Computed values

* Ti3NiSi4 (titanium nickel silicide) [Pm]: DFT-PBE a 4.967 angstrom, length of lattice vector b 3.831 angstrom, c 6.109 angstrom, β (conventional cell) 101.7 degrees